Computed values

WCo5 [P-62m] | PBEsol+DMFT | largest local d moment surviving at long times in the paramagnet: 0.345 μ_B | largest unscreened (instantaneous) d-shell local moment: 1.502 μ_B | quasiparticle mass renormalization: 1.612
L12 Fe3Pt [Pm-3m], Ta substituting for Fe, 1 in 24 | PBEsol+DMFT | largest local d moment surviving at long times in the paramagnet: 2.099 μ_B | largest unscreened (instantaneous) d-shell local moment: 2.534 μ_B
stibnite Sb2S3 [Pnma], Cu substituting for Sb (5-fold site), 1 in 16 | PBEsol+DMFT | largest local d moment surviving at long times in the paramagnet: 0.008 μ_B | largest unscreened (instantaneous) d-shell local moment: 0.169 μ_B
PtPd$_2$Te$_6$ [P$\bar{3}$m1], S atom occupying a Te lattice site (STe) (site 2 of 3), sublattice concentration 1/24 | PBEsol+DMFT | largest local d moment surviving at long times in the paramagnet: 0.044 μ_B | largest unscreened (instantaneous) d-shell local moment: 0.837 μ_B
Cu$_2$InFeSe$_4$ [I$\bar{4}$2m] | PBEsol+DMFT | largest local d moment surviving at long times in the paramagnet: 3.191 μ_B | largest unscreened (instantaneous) d-shell local moment: 3.289 μ_B
LiLa$_2$FeO$_6$ [R$\bar{3}$], Lu atom occupying a La lattice site (LuLa), 12.5% Lu-doped | PBEsol+DMFT (remark: not the ground state) | largest local d moment surviving at long times in the paramagnet: 2.835 μ_B | largest unscreened (instantaneous) d-shell local moment: 3.102 μ_B
RhNi$_4$ [I4/m] | PBEsol+DMFT | largest local d moment surviving at long times in the paramagnet: 0.267 μ_B | largest unscreened (instantaneous) d-shell local moment: 1.233 μ_B | quasiparticle mass renormalization: 1.867
VRhAs(100) [Pnma], film thickness 9.1 Å | PBEsol+DMFT | largest local d moment surviving at long times in the paramagnet: 0.736 μ_B | largest unscreened (instantaneous) d-shell local moment: 2.076 μ_B | quasiparticle mass renormalization: 1.461